Computed values

RPBE//rev-vdW-DF2 run on dissociation step *Rh(CH2CHCH2)(CO)2 → *Rh(CO)2 + *CH2CHCH2 on the (100) facet of Rh (remark: this method puts whole depositions too far uphill) finished: reaction energy with each species adsorbed separately = -0.48 eV
ωB97M-V//r2SCAN+rVV10 run on hydroxylated α-Al2O3 substrate, (0001) face, bridging OH site density 15.3 nm⁻², reaction O-H* + (O)2AlEt* → (O)3Al* + C2H6 (later ligand exchange; following O-H* + AlEt3 → O-AlEt2* + C2H6 and then O-H* + O-AlEt2* → (O)2AlEt* + C2H6; the grafted Al is bonded to two O and one OH of the surface), A = 1.37 nm² per surface cell (remark: not checked against measurements) finished: ΔE to the non-interacting products (reaction energy) = -0.01 eV, reaction energy with products still adsorbed = -0.27 eV, desorption energy of the gaseous product = 0.26 eV
r2SCAN+rVV10//rev-vdW-DF2 run on dissociation of adsorbed Al(CH2CHCH2)(N(CH3)2) into adsorbed Al(CH2CHCH2) and adsorbed N(CH3)2 on Al-terminated NiAl(100) (remark: this method puts whole depositions too far uphill) finished: reaction energy with each species adsorbed separately = -0.07 eV
optB88-vdW//rev-vdW-DF2 run on dissociation of adsorbed SiH4 into adsorbed SiH3 and H on Si-precovered Ru(10-15) (5.9 Si atoms per nm²), in-plane cell area 1.35 nm² (remark: not checked against measurements; it may split as it lands) finished: reaction energy with each species adsorbed separately = -0.98 eV
r2SCAN+rVV10//rev-vdW-DF2 run on SiH2Cl2(ad) → SiH2Cl(ad) + Cl(ad) on Co/Si-terminated CoSi(100) precovered with CO at 3.4 × 10¹⁴ cm⁻², in-plane cell area 1.17 nm² (remark: not checked against measurements; the slab's lower magnetic state isn't used) finished: reaction energy with each species adsorbed separately = -0.36 eV
rev-vdW-DF2 run on the reaction CH3CH2I* → C2H5* + I* on Ir(111) precovered with 2.9 CH2CHCH2 per nm², 1.03 nm² cell (remark: not checked against measurements) finished: reaction energy with each species adsorbed separately = -1.24 eV
rev-vdW-DF2 on r2SCAN+rVV10 geometries run on amorphous InGaZnO4, reaction Zn-O + H2 → Zn-H + H-O of one molecule with one Zn-O bond, mean over 3 typical bonds (remark: the same calculation in r2SCAN+rVV10 missed its lab check on reaction energies; a learned potential made the glass; the search is unsure in glasses with a metal; reducing the cations instead may be far more favourable) finished: reaction energy ΔE referenced to the isolated molecule and the bare glass, negative if favorable = 1.29 eV
rev-vdW-DF2 run on the reaction Si2H6* → SiH3SiH2* + H* on Si-terminated CoSi2(111) precovered with 2.7 Me-amd per nm², 1.49 nm² cell, Me-amd: N,N'-dimethylacetamidinate (remark: not checked against measurements; the layer rearranges into a lower form than its reference; the layer rearranges into a higher form than its reference, and a lower one may exist; the layer has a lower arrangement that the search missed) finished: reaction energy with each species adsorbed separately = -0.38 eV
RPBE//rev-vdW-DF2 run on reaction Al(C2H5)(Cp)* → Al(C2H5)* + (Cp)* on Al/Sc-terminated Al3Sc(111) (remark: this method puts whole depositions too far uphill) finished: reaction energy with each species adsorbed separately = -0.96 eV
optB88-vdW//rev-vdW-DF2 run on the reaction SiBr2I2* → SiBrI2* + Br* on Mo/Si-terminated tetragonal MoSi2(110) (remark: not checked against measurements) finished: reaction energy with each species adsorbed separately = -0.75 eV
optB88-vdW//rev-vdW-DF2 run on the reaction Al(CH3)2(Cp)* → Al(CH3)(Cp)* + CH3* on Al/Cu-terminated η2-CuAl(001) (axes b < c < a) (remark: this method puts whole depositions too far uphill) finished: reaction energy with each species adsorbed separately = -0.18 eV
RPBE//rev-vdW-DF2 run on reaction SiHBr* → SiBr* + H* on Si-terminated ZrSi2(021) (axes c < a < b) (remark: not checked against measurements) finished: reaction energy with each species adsorbed separately = -0.64 eV
optB88-vdW//rev-vdW-DF2 run on Al(CH3)F* → AlF* + CH3* on Al-terminated Ni2Al3(10-11) (remark: this method puts whole depositions too far uphill) finished: reaction energy with each species adsorbed separately = -0.29 eV
optB88-vdW//rev-vdW-DF2 run on decomposition of Pt(CO)* to Pt* + CO* on Si-terminated PtSi(011), axes b < a < c, pre-dosed with 15.8 Si per nm², in-plane cell area 1.58 nm² (remark: this method puts whole depositions too far uphill; the surface itself rearranges; the search may have missed a lower arrangement of the layer) finished: reaction energy with each species adsorbed separately = 0.51 eV
rev-vdW-DF2 run on decomposition of C2H2* to CHC* and H* on the Sc/Si-terminated (010) surface of ScSi indexed with c < a < b (remark: not checked against measurements) finished: reaction energy with each species adsorbed separately = 0.19 eV
HSE06-D3(BJ)//r2SCAN+rVV10 run on β-Si3N4(0001) with 6.0 NH2 and 6.0 NH per nm², reaction N-SiH2(NHtBu)* + H → N-SiH(NHtBu)* + H2 (hydrogen abstraction by a radical; following N-H* + SiH2(NHtBu)2 → N-SiH2(NHtBu)* + tBuNH2; the grafted Si is bonded to one NH of the surface), 1.50 nm² cell (remark: not checked against measurements) finished: ΔE from infinitely separated reactants to infinitely separated products = -0.53 eV, final-state energy with the by-product desorbed, referenced to the isolated reactants (best site found) = -0.61 eV, energy of the adsorbed products relative to the separated reactants, prior to desorption = -0.60 eV, desorption energy of the gas-phase product = 0.07 eV
RPBE//rev-vdW-DF2 run on the reaction Zr(CH3O)(CH3)* → Zr(CH3)* + CH3O* on Al-terminated D023-ZrAl3(110) (remark: this method puts whole depositions too far uphill) finished: reaction energy with each species adsorbed separately = 0.36 eV
rev-vdW-DF2 on r2SCAN+rVV10 geometries run on a-GeSe, reaction Ge-Ge + H2S → Ge-SH + H-Ge of one molecule with one Ge-Ge bond, representative site, bond length 2.72 Å, first shell of attacked Ge: 2 Se + 1 Ge, first shell of leaving Ge: 2 Se + 2 Ge at 114°, 115°, 127° to the bond (remark: the same calculation in r2SCAN+rVV10 missed its lab check on reaction energies; a learned potential made the glass; other bonds change too; includes a lasting rearrangement of the glass) finished: reaction energy ΔE referenced to the isolated molecule and the bare glass, negative if favorable = 0.51 eV
rev-vdW-DF2 run on the reaction SiFI2* → SiI2* + F* on Ni/Si-terminated NiSi(010) (axes b < a < c) (remark: not checked against measurements) finished: reaction energy with each species adsorbed separately = -0.73 eV
RPBE//rev-vdW-DF2 run on reaction Ti(N(CH3)2)2Cl2* + SiCl3* → Ti(N(CH3)2)2Cl* + SiCl4* on Si/Ti-terminated Ti5Si3(0001) (remark: this method puts whole depositions too far uphill; the program warned about an electronic state) finished: reaction energy with each species adsorbed separately = 0.94 eV
r2SCAN+rVV10 run on otherwise H-covered Si(001)-2×1, with its top layer of Ge, reaction Ga(C2H5)2* → GaH(C2H5)* + C2H4(g) (β-hydride elimination; the group's β H atom goes to the Ga atom that bore the alkyl) at the two atoms of one dimer (Ge-Ga(C2H5)2 and Ge-H), in-plane supercell area of 2.36 nm² (remark: not checked against measurements) finished: E(separated products) − E(initial state) = 1.48 eV, ΔE_rxn to the adsorbed products, prior to product desorption = 0.87 eV, desorption energy of the gas-phase product = 0.61 eV
optB88-vdW//rev-vdW-DF2 run on dissociation step *W(CH3)(CH) → *W(CH3) + *CH on the (110) facet of W (remark: this method puts whole depositions too far uphill) finished: reaction energy with each species adsorbed separately = 0.07 eV
r2SCAN+rVV10//rev-vdW-DF2 run on the reaction CHCHCCHCH2CHC* → CCHCH2CHCCHC* + H* on Pt(111) (remark: not checked against measurements) finished: reaction energy with each species adsorbed separately = 0.07 eV
optB88-vdW//rev-vdW-DF2 run on AlI2* + CuCl* → AlClI2* + Cu* reaction on the θ phase of CuAl2, (101) surface, Al/Cu-terminated (remark: this method puts whole depositions too far uphill) finished: reaction energy with each species adsorbed separately = -0.28 eV
RPBE//rev-vdW-DF2 run on reaction Rh(Me-amd)(CO)* → Rh(Me-amd)* + CO* on Si-terminated MnP-type RhSi(011) (axes b < a < c) precovered with 15.2 Si per nm², 1.58 nm² cell, Me-amd: N,N'-dimethylacetamidinate (remark: this method puts whole depositions too far uphill; the surface itself rearranges; an adsorbed state may be short-lived) finished: reaction energy with each species adsorbed separately = 0.73 eV
r2SCAN+rVV10//rev-vdW-DF2 run on loss of one H atom from adsorbed CH3N(C)CH2CHCH2 to the Ni(111) surface, leaving CH3N(C)CH2CCH2* and H* (remark: not checked against measurements) finished: reaction energy with each species adsorbed separately = 0.11 eV
r2SCAN+rVV10//rev-vdW-DF2 run on the reaction AlH(CH3)2F* → AlH(CH3)2* + F* on Al/Ru-terminated RuAl(110) (remark: this method puts whole depositions too far uphill; the slab's lower magnetic state isn't used) finished: reaction energy with each species adsorbed separately = 0.05 eV
r2SCAN+rVV10 run on a-SiOCN (11 at.% H, Si40O40N18C10H14 supercell), reaction Si-C + HBr → Si-Br + H-C of one molecule with one Si-C bond, attack on Si bonded to 1 O and 3 C, cleaving one typical 1.84 Å bond to C that carries 2 H and 2 Si, at 105°, 109° and 114° to that bond (remark: this method missed its lab check on reaction energies; the glass is a bond-switching model) finished: reaction energy ΔE referenced to the isolated molecule and the bare glass, negative if favorable = 0.76 eV
r2SCAN+rVV10 run on a-Sc2O3, reaction Sc-O + HF → Sc-F + H-O of one molecule with one Sc-O bond, for one 2.06 Å bond chosen for a low-energy transition state, attacked Sc bonded to 6 O, leaving O bonded to 4 Sc at 98°, 103° and 145° to that bond (remark: this method missed its lab check on reaction energies; a learned potential made the glass; other bonds change too; the search is unsure in glasses with a metal; the molecule falls apart with no barrier; the attacked bond doesn't fully break) finished: reaction energy ΔE referenced to the isolated molecule and the bare glass, negative if favorable = -1.80 eV
optB88-vdW//rev-vdW-DF2 run on the reaction N2O* → N2* + O* on Mo(110) precovered with 10.7 O per nm², 1.12 nm² cell (remark: not checked against measurements; the layer rearranges into a higher form than its reference, and a lower one may exist; an adsorbed state may be short-lived; it may split as it lands; the layer has a lower arrangement that the search missed) finished: reaction energy with each species adsorbed separately = -3.17 eV
optB88-vdW//rev-vdW-DF2 run on reaction RuCl4* + Si* → RuCl3* + SiCl* on Ru/Si-terminated CsCl-type RuSi(110) precovered with 14.4 Si per nm², in-plane cell area 0.97 nm² (remark: this method puts whole depositions too far uphill; the surface itself rearranges; an adsorbed state may be short-lived; the layer rearranges into a higher form than its reference, and a lower one may exist) finished: reaction energy with each species adsorbed separately = -1.71 eV
HSE06-D3(BJ)//r2SCAN+rVV10 run on fluorinated anatase TiO2(101), with 5.2 terminal F and 5.2 bridging F per nm², etch step *TiF2 + *O + HF(g) + H2O(g) → *TiF2-F + *O-H + H2O(g), where F is shared with Ti (HF splitting its H-F bond over TiF2 and O, with H2O as the proton's relay), surface area of 1.16 nm² per cell (remark: not checked against measurements; the product is barely a minimum) finished: ΔE_rxn (separated reactants → adsorbed products, before desorption) = 0.06 eV, product desorption energy = 0.69 eV